* α-cristobalite SiO2(101) surface with 4.9 single silanol groups/nm², reaction O-Si(SiCl3)Cl2* + H2O + NH3 → O-Si(SiCl3)Cl(OH)* + NH3·HCl (co-reactant's ligand exchange; following O-H* + Si2Cl6 → O-Si(SiCl3)Cl2* + HCl; the grafted Si is bonded to one O of the surface; SiCl3 = trichlorosilyl), computational cell spanning 1.63 nm^2: HSE06-D3(BJ)//r²SCAN+rVV10 (remark: not checked against measurements) E_ads of both molecules co-adsorbed before reaction, negative when bound -1.26 eV, reaction energy from isolated reactants to adsorbed products (before desorption) -2.21 eV
* a-Si3N4 with coverages of 4.3 nm⁻² for F and 4.3 nm⁻² for NH, etch step (*N)SiF3 + HF(g) + HF(g) → *NH + HF(g) + SiF4(g) (HF breaking the last Si-N back bond, with a second HF as the proton's relay; once the site has reacted with 2 HF), Si center with bond distances of 1.57, 1.57 and 1.58 Å to F and 1.68 Å to N before reaction, 1.68 Å bond cleaved, 1.16 nm² simulation cell: r²SCAN+rVV10 (remark: not checked against measurements; a proton is already shared or passed in the adsorbed state; one patch of a glass that a learned potential made; one site of one small amorphous model; the reference surface relaxed to a lower form; the surface is metastable, as it has a lower form) combined adsorption energy E_ads of both molecules in the pre-reaction complex (negative if favourable) -1.53 eV